First-principles data

Q: What does PET-OMAD-S (machine-learned potential) give for GaAl2PN2 (P3m1)?
A: The lowest optical phonon at the zone centre (negative if imaginary) is 126.8 cm⁻¹.